Relaxed structures from a DFT study of ZrCp(NMe2)3 adsorbed on bare hexagonal La2O3(0001)

They can include metastable forms and reference structures, such as a clean host or a free molecule. Learned potentials proposed many of the starting structures, and made any amorphous part.

A slab (C11H23La36N3O54Zr), relaxed in r2SCAN+rVV10 with the first 45 atoms held:
128
Lattice="11.7859 0 0 -5.893 10.2069 0 0 0 34" pbc="T T F"
O 1.963 1.134 5
O 5.891 1.134 5
O 9.82 1.134 5
O -0.001 4.536 5
O 3.927 4.536 5
O 7.856 4.536 5
O -1.966 7.938 5
O 1.963 7.938 5
O 5.891 7.938 5
La -0.001 2.267 5.603
La 3.928 2.267 5.603
La 7.856 2.267 5.603
La -1.965 5.67 5.603
La 1.963 5.67 5.603
La 5.892 5.67 5.603
La -3.93 9.072 5.603
La -0.001 9.072 5.603
La 3.928 9.072 5.603
O 3.926 0 7.106
O 7.855 0 7.106
O 11.784 0 7.106
O 1.962 3.402 7.106
O 5.891 3.402 7.106
O 9.819 3.402 7.106
O -0.002 6.805 7.106
O 3.926 6.805 7.106
O 7.855 6.805 7.106
La 1.96 1.131 8.585
La 5.888 1.131 8.585
La 9.817 1.131 8.585
La -0.005 4.533 8.585
La 3.924 4.533 8.585
La 7.853 4.533 8.585
La -1.969 7.936 8.585
La 1.96 7.936 8.585
La 5.888 7.936 8.585
O -0.004 2.265 9.241
O 3.924 2.265 9.241
O 7.853 2.265 9.241
O -1.968 5.668 9.241
O 1.96 5.668 9.241
O 5.889 5.668 9.241
O -3.933 9.07 9.241
O -0.004 9.07 9.241
O 3.924 9.07 9.241
O 1.923 1.146 11.019
O 5.894 1.093 11.035
O 9.84 1.156 11.025
O 0.014 4.474 11.033
O 7.798 4.546 11.039
O 3.953 4.557 11.022
O 1.93 7.942 11.04
O 5.899 7.908 11.028
O -1.93 7.979 11.047
La -0.006 2.246 11.712
La 3.919 2.267 11.705
La 7.846 2.261 11.673
La -1.965 5.665 11.663
La 1.968 5.655 11.675
La 5.873 5.679 11.708
La -3.933 9.088 11.675
La 0.013 9.074 11.719
La 3.929 9.074 11.659
O 8.002 0.073 13.138
O 9.658 3.5 13.128
O -0.012 6.583 13.115
O -3.77 6.894 13.135
O 3.823 6.884 13.145
O 5.874 10.061 13.141
O 3.801 0.179 13.246
O 5.785 3.245 13.25
O 2.158 3.397 13.249
La 9.736 1.09 14.629
La 7.915 4.503 14.628
La -0.005 4.603 14.622
La -2.04 7.897 14.616
La 2.049 7.882 14.609
La 5.892 8.028 14.628
La 5.89 1.114 14.716
La 1.95 1.144 14.756
La 3.955 4.537 14.752
O 0.029 8.995 14.806
O -0.082 2.268 14.9
O 5.937 5.732 14.922
O 7.852 2.275 15.331
O -1.967 5.671 15.347
O 1.961 5.675 15.318
O -3.938 9.067 15.342
O 3.922 9.069 15.365
O 3.942 2.263 15.705
H 0.21 3.046 17.046
H 1.776 3.875 17
H -0.725 8.783 16.973
H 6.47 5.18 17.084
H -2.239 9.704 17.083
H 4.271 6.411 17.246
H 1.442 9.938 17.212
H 6.49 3.422 17.299
N 5.428 0.631 17.358
N 1.858 1.793 17.43
N 4.574 4.326 17.441
H 0.064 0.686 17.475
C 1.201 3.093 17.519
C -1.227 9.604 17.506
C 6.015 4.352 17.648
H 7.335 1.381 17.835
Zr 3.981 2.238 17.791
C 6.779 0.442 17.852
H 2.912 5.526 17.942
C 4.001 5.572 17.914
C 1.007 0.789 18.04
H -4.4 10.018 18.034
H 1.048 3.433 18.554
H -1.341 9.286 18.552
H 6.283 4.49 18.707
H 6.819 0.029 18.87
H 4.366 5.857 18.913
H 0.726 1.038 19.076
H 5.274 0.224 20.119
C 4.701 1.136 20.123
C 3.302 1.22 20.147
C 5.23 2.441 20.12
H 6.279 2.697 20.118
H 2.619 0.386 20.168
C 2.954 2.593 20.202
C 4.143 3.341 20.195
H 1.956 2.991 20.29
H 4.212 4.415 20.258

A slab (C11H23La36N3O54Zr), relaxed in r2SCAN+rVV10 with the first 45 atoms held:
128
Lattice="11.7859 0 0 -5.893 10.2069 0 0 0 34" pbc="T T F"
O 1.963 1.134 5
O 5.891 1.134 5
O 9.82 1.134 5
O -0.001 4.536 5
O 3.927 4.536 5
O 7.856 4.536 5
O -1.966 7.938 5
O 1.963 7.938 5
O 5.891 7.938 5
La -0.001 2.267 5.603
La 3.928 2.267 5.603
La 7.856 2.267 5.603
La -1.965 5.67 5.603
La 1.963 5.67 5.603
La 5.892 5.67 5.603
La -3.93 9.072 5.603
La -0.001 9.072 5.603
La 3.928 9.072 5.603
O 3.926 0 7.106
O 7.855 0 7.106
O 11.784 0 7.106
O 1.962 3.402 7.106
O 5.891 3.402 7.106
O 9.819 3.402 7.106
O -0.002 6.805 7.106
O 3.926 6.805 7.106
O 7.855 6.805 7.106
La 1.96 1.131 8.585
La 5.888 1.131 8.585
La 9.817 1.131 8.585
La -0.005 4.533 8.585
La 3.924 4.533 8.585
La 7.853 4.533 8.585
La -1.969 7.936 8.585
La 1.96 7.936 8.585
La 5.888 7.936 8.585
O -0.004 2.265 9.241
O 3.924 2.265 9.241
O 7.853 2.265 9.241
O -1.968 5.668 9.241
O 1.96 5.668 9.241
O 5.889 5.668 9.241
O -3.933 9.07 9.241
O -0.004 9.07 9.241
O 3.924 9.07 9.241
O 2.009 1.149 11.032
O 9.809 1.095 11.045
O 5.856 1.159 11.022
O 3.912 4.47 11.029
O 7.907 4.545 11.012
O -0.036 4.557 11.003
O -1.981 7.904 11.006
O 1.984 7.943 11.069
O 5.852 7.982 11.108
La 0.003 2.266 11.696
La 3.936 2.251 11.74
La 7.848 2.265 11.678
La 1.956 5.642 11.664
La 5.889 5.644 11.668
La -1.961 5.678 11.675
La -3.909 9.095 11.687
La -0.025 9.083 11.665
La 3.896 9.088 11.745
O 7.648 0.094 13.124
O 6.098 3.525 13.101
O 3.904 6.533 13.14
O -1.945 10.002 13.123
O 1.714 3.47 13.228
O 0.055 6.82 13.19
O 7.766 6.832 13.17
O 0.145 0.25 13.263
O -1.844 3.283 13.273
La 5.987 1.08 14.631
La 7.806 4.526 14.646
La 1.863 7.876 14.598
La 5.96 7.895 14.588
O 3.992 2.282 14.693
La -0.017 4.534 14.678
La 3.909 4.63 14.656
La -1.971 7.973 14.675
O 3.89 9.029 14.664
La 1.969 1.14 14.752
La 9.85 1.155 14.769
O -1.997 5.692 15.135
O 7.862 2.284 15.328
O 5.881 5.691 15.344
O -3.947 9.054 15.295
O 1.932 5.69 15.372
O 0.007 9.058 15.353
O 0.012 2.285 15.731
H 4.492 8.671 16.858
H 3.827 0.505 16.952
H 3.995 2.957 17.008
H -2.099 4.366 17.047
H 6.099 9.411 17.121
H 2.504 9.89 17.107
H 2.505 3.93 17.184
H 0.436 5.247 17.335
N 10.329 0.488 17.447
N 2.247 1.841 17.441
C 5.063 9.372 17.486
C 3.046 3.055 17.562
H 8.421 1.331 17.738
C 8.925 0.367 17.802
C 3.089 0.699 17.76
Zr 0.067 2.006 17.878
C -1.447 4.143 17.877
H -3.396 10 17.888
C -0.12 4.602 18.008
H 5.104 8.947 18.494
H 3.325 3.269 18.607
H 3.688 0.849 18.669
H 2.871 10.153 18.806
C -1.769 3.397 19.036
H 9.072 2.919 19.242
C 0.378 4.138 19.254
N 0.544 0.835 19.611
H 1.365 4.323 19.65
H 10.413 0.019 19.938
H 2.376 1.834 19.929
C -0.649 3.419 19.895
C 1.67 1.187 20.447
C 11.357 0.178 20.454
H 2.223 0.3 20.797
H 5.821 9.408 20.82
H -0.583 2.946 20.862
H 11.132 0.775 21.357
H 1.345 1.726 21.357
